DFT results

CeTe2Br2 (C2/m, no. 12) was studied in r2SCAN+rVV10, where its electron mass 4° off the [101] direction equals 0.50 m_0, its electron mass 4° off the [10−1] direction equals 15 m_0 and its electron effective mass along b equals 20 m_0.